Calculated properties

As substituting for Bi in Cs2LiBiCl6 in Fm-3m (1 in 4) was studied in HSE06 hybrid DFT, where its theoretical largest eigenvalue gap in the neighborhood of the Fermi level equals 4.330 eV and its theoretical HOMO-LUMO energy gap ΔEHL equals 4.330 eV. Within r2SCAN meta-GGA, neutral interstitial hydrogen (H_{i}) in Sn8La2Mg in P4/mmm, No. 123 (calculated in a cell of 33 atoms) (remark: doubtful: the cells may differ in a second way, such as a distortion that only some of them made, so their differences needn't come from the stated change) is found to have a maximum change in position of a host atom of 0.521 Å. The (10-10) surface of NaTl2CrCl6 in P-3m1 (11.9 Å film) was studied in DFT (PBEsol), where its max. atomic spin moment ms equals 2.711 μ_B. Selenium replacing tellurium (SeTe) in In3Y10Te3 in P-62m, No. 189 (1 in every 6 substituted) was studied in r2SCAN+rVV10, where its electronic DOS in a window of about ±0.4 eV centered on the Fermi energy equals 0.682 states/eV per atom.